Computed values

Compound & Case & Method & Remark & Density [g/cc] \\
\hline
amorphous solid Ti72B18N10 & melt-quenched & DFT (PBEsol) & a learned potential made the glass & 4.71 \\